Simulation summary

r2SCAN+rVV10 run on C2Br2F4 in P2_1/c finished: average Bader volume of C = 4.2 Å^3, average Bader volume of Br = 35.1 Å^3, average Bader volume of F = 14.7 Å^3
r²SCAN run on Zn4ZrCa3 in P4/mmm finished: average Bader volume of Ca = 15.1 Å^3, average Bader volume of Zr = 18.1 Å^3, average Bader volume of Zn = 29.1 Å^3